| Crystal | Symmetry | Case | Theory | Remark | Result |
|---|---|---|---|---|---|
| C₆H₁₂As₂O₈ | P-1, no. 2 | - | rVV10 | - | lowest Γ-point phonon frequency excluding acoustic modes (imaginary reported as negative) 48.31 cm^-1 |
| CuLa₂Ba | R-3m, no. 166 | - | DFT (PBEsol) | - | theoretical density 5.722 g cm⁻³; average nearest-neighbor distance ⟨dNN⟩ 3.167 Å; unit-cell edge length a 3.927 Å; unit-cell parameter c 31.21 Å; average nearest-neighbor distance at the 6-coordinate Cu site 2.913 Å |
| Al₅Ga₃PAs₇ | Pm, no. 6 | under uniaxial strain of -1.6% in the [001] direction | DFT (PBEsol) | - | effective mass of electrons 0.13 m_0 |
| SnBaAs | P2₁/m, no. 11 | - | DFT-LDA | doubtful: it includes the strain energy of another functional's geometry | heat of formation -0.67 eV per atom |